DFT results

Compound; System; Theory; Remark; Result
amorphous-phase InGaZnO4; "O atom (bonded to 2 Ga and 1 Zn; 3.48 Å from the defect) at an O vacancy holding one H (charge -1; as H on metal; the missing O was bonded to 1 Ga and 2 Zn; nearest metals Ga at 1.8 Å, Zn at 2.1 Å, In at 2.5 Å, Zn at 3.0 Å and Zn at 3.4 Å)"; LAK on r²SCAN geometries; "such values missed their lab check; a learned potential made the glass; metals trap two of the electrons, and in HSE06 such forms are almost never as stable as charge +1; includes a lasting rearrangement of the glass"; NQCC C_Q for ¹⁷O 4.71 MHz
a-Ga-Zn-O (cation ratio Ga:Zn = 1:5); O atom (bonded to 3 Zn at 1.87 to 1.93 Å), melt-quench model no. 2, without defects; LAK on r²SCAN geometries; "such values missed their lab check; a learned potential made the glass"; NQCC C_Q for ¹⁷O 2.80 MHz
amorphous In-Ga-Zn-O (In:Ga:Zn = 2:2:1); "O atom (bonded to 2 Ga and 1 Zn; 3.20 Å from the defect) at interstitial H (charge +1; as a hydroxyl; nearest metals Ga at 2.3 Å, Ga at 2.5 Å, Zn at 2.6 Å, In at 2.7 Å and Zn at 3.2 Å)"; r2SCAN meta-GGA; "such values missed their lab check; a learned potential made the glass"; "NQCC C_Q for ¹⁷O 4.93 MHz; electric field gradient asymmetry parameter 0.18"
amorphous In-Ga-Zn-O (In:Ga:Zn = 1:1:2); "O atom (bonded to 2 In and 2 Zn; 3.44 Å from the defect) at interstitial H (charge -1; as H on metal; nearest metals Zn at 1.6 Å, Zn at 1.9 Å, Zn at 2.6 Å, Ga at 2.8 Å and Zn at 3.2 Å)"; r2SCAN meta-GGA; "such values missed their lab check; a learned potential made the glass; usually not the lowest form at this charge; the sign means little, as η is near 1"; "NQCC C_Q for ¹⁷O -1.25 MHz; electric field gradient asymmetry parameter 0.96"
amorphous In-Ga-Zn-O (In:Ga:Zn = 1:2:1); "O atom (bonded to 2 In, 1 Ga and 1 Zn; 2.81 Å from the defect) at an O vacancy holding one H (charge +1; as H on metal; the missing O was bonded to 1 In, 1 Ga and 1 Zn; nearest metals Ga at 1.8 Å, In at 2.1 Å, Zn at 2.5 Å, Ga at 2.8 Å and Zn at 3.4 Å)"; r2SCAN meta-GGA; "such values missed their lab check; a learned potential made the glass"; "NQCC C_Q for ¹⁷O -2.09 MHz; electric field gradient asymmetry parameter 0.19"
a-In-Ga-O (cation ratio In:Ga = 2:1); "O atom (bonded to 3 In and 1 Ga; 3.15 Å from the defect) at an O vacancy (charge +2; the missing O was bonded to 1 In and 2 Ga; nearest metals Ga at 2.3 Å, Ga at 2.4 Å, In at 2.4 Å, Ga at 3.1 Å and Ga at 3.1 Å)"; HSE06 on r²SCAN geometries; "such values missed their lab check; a learned potential made the glass; the structure isn't a minimum in HSE06; includes a lasting rearrangement of the glass"; NQCC C_Q for ¹⁷O 2.32 MHz
amorphous In-Ga-Zn-O (In:Ga:Zn = 2:3:1); "O atom (bonded to 1 In and 2 Ga; 2.83 Å from the defect) at an O vacancy holding one H (charge -1; as H on metal; the missing O was bonded to 1 In and 2 Ga; nearest metals Ga at 1.8 Å, Ga at 1.8 Å, In at 2.1 Å, Ga at 3.6 Å and Ga at 3.6 Å)"; LAK on r²SCAN geometries; "such values missed their lab check; a learned potential made the glass; it may ionize in a larger cell; metals trap two of the electrons, and in HSE06 such forms are almost never as stable as charge +1"; NQCC C_Q for ¹⁷O 4.70 MHz
amorphous In-Ga-Zn-O (In:Ga:Zn = 1:3:6); "O atom (bonded to 2 Ga and 1 Zn; 2.77 Å from the defect) at interstitial H (charge +1; as a hydroxyl; nearest metals Ga at 2.3 Å, Zn at 2.5 Å, In at 2.6 Å, In at 2.9 Å and Ga at 2.9 Å)"; LAK on r²SCAN geometries; "such values missed their lab check; a learned potential made the glass"; NQCC C_Q for ¹⁷O 5.29 MHz